Simulation summary

PBEsol on HSE06 geometries run on wurtzite AlN (P63mc), Fe on Al's site, charge +1, spin 2, about C3v symmetry, nucleus: Al with 4 N at 1.88 to 1.94 Å, 3.06 Å from the atom with the most spin, mean of 3 alike (remark: the isotropic part lacks core polarization) finished: isotropic hyperfine parameter a for ²⁷Al = 2.70 MHz, axial part b of the aluminum-27 hyperfine interaction (A∥ = A_iso + 2b) = 0.74 MHz